Simulation summary

[HSE12] YbAsO4 (ytterbium arsenate) (I41/amd), +3% strain along [001], no Poisson relaxation (remark: 4f levels left out): calculated E_g^dir = 6.270 eV
[DFT-r2SCAN] Zn2FeMn (I4/mmm), pressurized to 3 GPa: K_0 = 132 GPa
[LAK] cubic trivanadium silicide, +1.5% strain applied along the [111] axis: density of states within about 0.2 eV of the Fermi energy = 1.339 states/eV per atom
[DFT-HSE06] AlIn2As3 (I4/mmm), cell parameters taken from In2GaAs3: calculated E_gap = 0.00 eV